DFT results

With PET-OMat-S (machine-learned potential), we obtain for monoclinic Cs2LaTe6YZn2 [#12] (ε_[001] = +1%, uniaxial) a volume of 39.4 Å³/atom.